Computed values

hexagonal TbPtIn(11$\bar{2}$1) surface (space group P$\bar{6}$2m) by PET-MAD -> adsorption energy of intact CH$_{4}$ from a machine-learned potential, with geometries optimized by the same potential -0.38 eV, MLIP energy of adjacent coadsorbed CH$_{4}$ fragments (MLIP-relaxed structures) -0.04 eV
hexagonal LaIrSn(10$\bar{1}$0) surface (space group P$\bar{6}$2m) by PET-MAD -> adsorption energy of intact CH$_{4}$ from a machine-learned potential, with geometries optimized by the same potential -0.23 eV, MLIP energy of adjacent coadsorbed CH$_{4}$ fragments (MLIP-relaxed structures) -0.11 eV
hexagonal Y$_{3}$IrPt$_{2}$Sn$_{3}$(0001) surface (space group P$\bar{6}$2m) by PET-MAD -> adsorption energy of intact CH$_{4}$ from a machine-learned potential, with geometries optimized by the same potential -0.28 eV, MLIP energy of adjacent coadsorbed CH$_{4}$ fragments (MLIP-relaxed structures) -1.44 eV